DFT results

The (100) surface of Hf4CN in Cmmm (7.6 Å film) was studied in GGA-PBEsol, where its vacuum work function equals 3.19 eV.
Within rVV10, a sheet of 3R-NbS2 in R3m (2 layers) is found to have a vacuum work function of 6.26 eV.
Within r²SCAN, the (010) surface plane of monoclinic TaNb2N3 in Cm, #8 (4.4 Å film) is found to have a vacuum work function of 4.00 eV.
Within PBE+D3(BJ), a 2D sheet of monoclinic FeNbTe3 in P2_1/m, #11 (2 layers) is found to have a vacuum work function of 4.73 eV.
Within PBE+D3(BJ), a 2D sheet of monoclinic HfZrSe2Te2 in Pm, #6 (1 layer) is found to have a vacuum work function of 4.81 eV.
The (10-11) surface plane of hcp yttrium in P6_3/mmc, #194 (10.9 Å film) was studied in WC, where its vacuum work function equals 3.19 eV. In experiments on Y (hcp, P63/mmc), the work function is 3.1 eV (polycrystal).
The (001) surface of FeB-type TiSi in Pnma (7.4 Å film) was studied in GGA-PBE, where its vacuum work function equals 3.97 eV.
Within vdW-DF-cx, the (110) surface of B2 NiMn in Pm-3m (6.2 Å film) is found to have a vacuum work function of 4.39 eV.
The (11-20) surface plane of rhombohedral strontium subnitride in R-3m, #166 (9.5 Å film) was studied in GGA-PBE, where its vacuum work function equals 2.18 eV.
Within GGA-PBEsol, the (11-20) surface of L11 CoPt in R-3m (6.7 Å film) is found to have a vacuum work function of 4.89 eV.
The (001) surface plane of alpha-molybdenum disilicide in I4/mmm, #139 (3.9 Å film) was studied in GGA-PBEsol, where its vacuum work function equals 4.43 eV. Experimentally, MoSi2 (I4/mmm) has a work function of 4.73 eV.
Within r²SCAN, the (010) surface plane of orthorhombic CoNiSi2 in Pmn2_1, #31 (5.2 Å film) is found to have a vacuum work function of 5.04 eV.